Simulation summary

Q: What does r2SCAN ΔSCF give for a Zn atom (neighbours O at 1.98, 2.06, 2.09 and 2.19 Å; H at 1.81 Å; nearest metal In at 3.15 Å; 1.81 Å from the defect) at interstitial H (charge -1; as H on metal; nearest metals Zn at 1.8 Å, In at 1.9 Å, Ga at 2.9 Å, Zn at 3.1 Å and In at 3.1 Å) in amorphous In-Ga-Zn oxide (In:Ga:Zn = 3:2:1) (remark: not checked against measurements; a learned potential made the glass; usually not the lowest form at this charge; without the cell's charged background, about 0.2 eV higher per unit of positive charge)?
A: The Zn 2p core-level shift (CLS) from the mean Zn binding energy in the pristine film is -0.14 eV.

Q: What does r2SCAN+rVV10 give for the reaction MoOCl3* + H2 → MoHCl3(OH)* on amorphous SiO2 (4.1 OH per nm²) that has undergone O-H* + MoOCl4 → O-MoOCl3* + HCl (cell footprint 1.45 nm²) (remark: one patch of a glass that a learned potential made; the slab has a lower form)?
A: The H–O bond length of the newly formed bond in the product is 0.96 Å and the Mo–H bond length of the newly formed bond in the product is 1.63 Å.

Q: What does RPBE on rescaled PBEsol geometries give for the (6 -1 1) surface of RuAl (space group Pm-3m) (unreconstructed, vicinal to Al-ended (100), third lowest-energy edge termination in PBEsol at midway chemical potentials, whose least coordinated atom is Al with 7 neighbours, with 1 fewer Al atom per period than the crystal and its terraces would have) (remark: not checked against measurements)?
A: The surface formation energy (chemical potentials midway between the pure elements' limits) is 1.66 J m-2.

Task: estimate the ωB97X-D3(BJ) (ωB97X-V for some structures) result for the gas-phase oxidative addition Ru(C6H6) + H2O → RuH(C6H6)(OH).
Answer: reaction entropy change ΔS at 298 K and a pressure of 1 bar -151.0 J/(mol K) and change in zero-point energy on reaction 7.2 kJ/mol